Q: What does r2SCAN-D4//ωB97X-D3(BJ) give for the gas-phase dissociation ZrMeCl → ZrCl + CH3 (remark: not checked against measurements; a ground state's spin is unsure)?
A: The BDE(0 K) is 2.89 eV.